First-principles data

formula, space group, method, calculated E_gap [eV], expt.
orthorhombic Cu2CdGeSe4, -, DFT (r2SCAN), 0.21, "band gap 1.2 eV (wurtz-stannite, 300 K, direct)"
CrSeS, P6_3mc, r²SCAN+rVV10, 0.44, -
ilmenite CdSnO3, R-3, DFT (r2SCAN), 1.80, band gap 3.07 eV (ilmenite)
KLi2As, Pmmn, DFT (r2SCAN), 1.20, -
Ag2S3, Fdd2, r²SCAN+rVV10, 0.97, -
Ba2CaGa2As4, C2/m, r²SCAN+rVV10, 0.21, -
BaSeS2, P-42_1m, r²SCAN+rVV10, 1.57, -
LaMg2VN4, Pmn21, DFT (r2SCAN), 2.74, -